Calculated properties

When RbFeGe3O8 [C2, monoclinic] is calculated with DFT-r2SCAN, the magnetic moment is 0.00 μB/atom.